Formula  Symmetry  Method  Gd site magnetic moment without the 4f moments on Sm [μ_B]
SmGdV2O8  I-4m2  r2SCAN  6.88